First-principles data

| crystal | symmetry | case | theory | remark | static εr |
|---|---|---|---|---|---|
| BaHIO | P6₃mc | - | r2SCAN+D3(BJ) | - | 6.9 |
| O₆SrV₂ | C2/m | biaxially strained by +2.4% in the (010) plane | DFT-r2SCAN | - | 17.6 |
| Rb2KAt3 | P-3m1 | - | DFT-r2SCAN | - | 5.2 |
| Cd₃In₃P₃S₂Se | Cm | - | DFT-PBEsol | doubtful | 12.5 |
| Bi₂MgO₄ | C2/m | - | r2SCAN+D3(BJ)-ATM | - | 27.7 |
| AsN₂O₂Sb | P1 | - | DFT-r2SCAN | - | 7.4 |
| SrCu2O2 | I41/amd | -1.6% uniaxial strain along [110] | r2SCAN+D4 | - | 13.0 |
| RbMgN3O6 | R3 | on the lattice of CsMgN3O6 | DFT-r2SCAN | - | 6.9 |
| NaC2S2 | C2/m | - | DFT-PBEsol | - | 8.6 |
| GeN₃Sr₃ | R3̄ | - | DFT-PBEsol | doubtful | 17.8 |
| CsKNa₂Te₂ | P4mm | - | DFT-PBEsol | - | 9.7 |
| La₂Na₂SSe₃ | Cm | - | DFT-r2SCAN | - | 14.0 |